Calculated properties

PET-OMat-S (machine-learned potential) gives a two-dimensional crystal of SnHfSe₄ (P2/m, monoclinic) (layer number N = 1) (remark: doubtful: it includes the strain energy of another functional's geometry) a ΔHf of -0.80 eV atom⁻¹.
PET-OMat-S (machine-learned potential) gives 3R-NbS₂ (remark: doubtful: it includes the strain energy of another functional's geometry) a ΔHf of -1.01 eV atom⁻¹. In the lab, NbS2 (phase not stated) shows a formation enthalpy of -356 kJ/mol (298.15 K).
DFT-PBE predicts that MoO3 (P4/nmm) has a ΔHf of -1.96 eV atom⁻¹. In the lab, MoO3 (orthorhombic, Pnma) shows a formation enthalpy of -745 kJ/mol, or -1.93 eV/atom (298 K).
DFT-r2SCAN predicts that AlGa₂SbAs₂ (I-4m2, tetragonal) has a ΔHf of -0.41 eV atom⁻¹.
DFT-PBEsol predicts that Hg₃CaSr₂ (P-3m1, trigonal) has a ΔHf of -0.59 eV atom⁻¹.
RPBE gives NbHfSr₂O₆ (P2₁/c, monoclinic) (remark: doubtful: it includes the strain energy of another functional's geometry) a ΔHf of -2.83 eV atom⁻¹.
rev-vdW-DF2 gives a two-dimensional crystal of NiCoBr₄ (C2/m, monoclinic) (layer number N = 1) a ΔHf of -0.49 eV atom⁻¹.
DFT-PBEsol predicts that Mo₃TaTi₂ (Cmmm, orthorhombic) has a ΔHf of -0.09 eV atom⁻¹.
r2SCAN+D3(BJ) gives a two-dimensional crystal of Ge₂AsP (Cm, monoclinic) (layer number N = 1) (remark: doubtful: it includes the strain energy of another functional's geometry) a ΔHf of 0.04 eV atom⁻¹.
SevenNet-0 (machine-learned potential) predicts that CuYAs₂ (P4/nmm, tetragonal) has a ΔHf of -0.83 eV atom⁻¹.
DFT-PBE predicts that Be2ZnCdSe3Te (Pmm2) has a ΔHf of -0.57 eV atom⁻¹.
PBE+D3(BJ) predicts that GaAl₃O₆ (Cm, monoclinic) (remark: doubtful: it includes the strain energy of another functional's geometry) has a ΔHf of -2.75 eV atom⁻¹.
DFT (LDA) predicts that GaLiNa₂As₂ (Cmce, orthorhombic) (remark: doubtful: it includes the strain energy of another functional's geometry) has a ΔHf of -0.59 eV atom⁻¹.
DFT-r2SCAN predicts that MnFe (Pm-3m, cubic) has a ΔHf of 0.24 eV atom⁻¹.
PET-MAD-S 1.6 (machine-learned potential) predicts that CdMgGe₂P₄ (I-4, tetragonal) has a ΔHf of -0.28 eV atom⁻¹.
DFT-PBEsol gives GaScN₂ (P2/m, monoclinic) a ΔHf of -1.11 eV atom⁻¹.